Simulation summary

[LAK on r2SCAN geometries] amorphous Ga-Zn oxide (Ga:Zn = 5:1), Ga atom (bonded to 4 O; to 5 O without the defect; 2.57 Å from the defect) at interstitial H (charge -1; as H on metal; nearest metals Ga at 1.6 Å, Ga at 2.6 Å, Ga at 2.7 Å, Ga at 2.8 Å and Zn at 2.9 Å) (remark: such values missed their lab check; a learned potential made the glass; usually not the lowest form at this charge): ⁷¹Ga quadrupole coupling constant (C_Q) = 16.3 MHz
[r2SCAN] a-GaZnO (Ga:Zn = 1:2), Ga atom (bonded to 5 O at 1.84 to 2.12 Å), quenched, defect-free, sample ID 4 (remark: such values missed their lab check; a learned potential made the glass): ⁷¹Ga quadrupole coupling constant (C_Q) = -11.1 MHz, electric field gradient asymmetry parameter = 0.64
[r2SCAN] amorphous phase of In-Ga-Zn-O with 2:3:1 cation stoichiometry, Ga atom (bonded to 5 O at 1.82 to 2.23 Å), quenched, defect-free, sample ID 6 (remark: such values missed their lab check; a learned potential made the glass): ⁷¹Ga quadrupole coupling constant (C_Q) = 16.9 MHz, electric field gradient asymmetry parameter = 0.56
[LAK on r2SCAN geometries] a-InGaO (In:Ga = 1:5), Ga atom (bonded to 4 O; 3.86 Å from the defect) at an O vacancy (charge +2; the missing O was bonded to 3 Ga; nearest metals Ga at 2.2 Å, Ga at 2.3 Å, Ga at 2.3 Å, Ga at 3.4 Å and In at 3.4 Å) (remark: such values missed their lab check; a learned potential made the glass): ⁷¹Ga quadrupole coupling constant (C_Q) = -14.4 MHz
[r2SCAN] amorphous Ga2O3, Ga atom (bonded to 4 O; 3.56 Å from the defect) at interstitial H (charge -1; as a hydroxyl; nearest metals Ga at 2.4 Å, Ga at 2.6 Å, Ga at 2.6 Å, Ga at 2.7 Å and Ga at 2.8 Å) (remark: such values missed their lab check; a learned potential made the glass; metals trap two of the electrons; includes a lasting rearrangement of the glass): ⁷¹Ga quadrupole coupling constant (C_Q) = 5.0 MHz, electric field gradient asymmetry parameter = 0.78
[HSE06 on r2SCAN geometries] a-InGaO (In:Ga = 1:1), Ga atom (bonded to 4 O at 1.83 to 1.89 Å) (the higher in coupling of 2 such), quenched, defect-free, sample ID 8 (remark: such values missed their lab check; a learned potential made the glass): ⁷¹Ga quadrupole coupling constant (C_Q) = -14.8 MHz
[HSE06 on r2SCAN geometries] a-InGaO (In:Ga = 1:2), Ga atom (bonded to 4 O at 1.84 to 1.87 Å), quenched, defect-free, sample ID 5 (remark: such values missed their lab check; a learned potential made the glass): ⁷¹Ga quadrupole coupling constant (C_Q) = -19.0 MHz
[HSE06 on r2SCAN geometries] a-InGaO (In:Ga = 2:1), Ga atom (with a share of the trapped electrons; neighbours O at 1.91, 1.94 and 1.95 Å; nearest metal In at 2.72 Å; 3.99 Å from the defect) at an O vacancy holding one H (charge -1; as H on metal; the missing O was bonded to 2 In and 1 Ga; nearest metals Ga at 1.9 Å, In at 2.1 Å, In at 2.3 Å, In at 3.2 Å and Ga at 3.3 Å) (remark: such values missed their lab check; a learned potential made the glass; metals trap two of the electrons, and in HSE06 such forms are almost never as stable as charge +1): ⁷¹Ga quadrupole coupling constant (C_Q) = -20.2 MHz, electric field gradient asymmetry parameter = 0.81
[HSE06 on r2SCAN geometries] amorphous Ga-Zn oxide (Ga:Zn = 2:1), Ga atom (bonded to 4 O; 3.81 Å from the defect) at an O vacancy holding one H (charge +1; as H on metal; the missing O was bonded to 2 Ga and 1 Zn; nearest metals Ga at 1.8 Å, Zn at 2.1 Å, Ga at 2.7 Å, Ga at 3.6 Å and Ga at 3.6 Å) (remark: such values missed their lab check; a learned potential made the glass): ⁷¹Ga quadrupole coupling constant (C_Q) = -12.9 MHz
[LAK on r2SCAN geometries] amorphous phase of In-Ga-Zn-O with 1:4:1 cation stoichiometry, Ga atom (bonded to 4 O; 3.50 Å from the defect) at an O vacancy (charge +2; the missing O was bonded to 1 Ga and 2 Zn; nearest metals Ga at 2.2 Å, Zn at 2.4 Å, Zn at 2.6 Å, Ga at 3.2 Å and Ga at 3.5 Å) (remark: such values missed their lab check; a learned potential made the glass; includes a lasting rearrangement of the glass): ⁷¹Ga quadrupole coupling constant (C_Q) = 10.5 MHz
[r2SCAN] amorphous In-Ga-Zn oxide (In:Ga:Zn = 1:3:6), Ga atom (bonded to 5 O; 3.02 Å from the defect) at an O vacancy holding one H (charge -1; as H on metal; the missing O was bonded to 3 In and 1 Zn; nearest metals In at 2.1 Å, Zn at 2.3 Å, In at 2.4 Å, In at 2.4 Å and In at 3.1 Å) (remark: such values missed their lab check; a learned potential made the glass; it may ionize in a larger cell; metals trap two of the electrons, and in HSE06 such forms are almost never as stable as charge +1): ⁷¹Ga quadrupole coupling constant (C_Q) = 18.0 MHz, electric field gradient asymmetry parameter = 0.89
[HSE06 on r2SCAN geometries] a-GaZnO (Ga:Zn = 1:1), Ga atom (neighbours O at 1.86, 1.87, 1.88, 2.09 and 2.15 Å; nearest metal Zn at 2.90 Å; 2.61 Å from the defect) at interstitial H (charge +1; as a hydroxyl; nearest metals Ga at 2.4 Å, Zn at 2.6 Å, Zn at 2.6 Å, Ga at 2.6 Å and Zn at 2.7 Å) (remark: such values missed their lab check; a learned potential made the glass): ⁷¹Ga quadrupole coupling constant (C_Q) = 20.5 MHz, electric field gradient asymmetry parameter = 0.14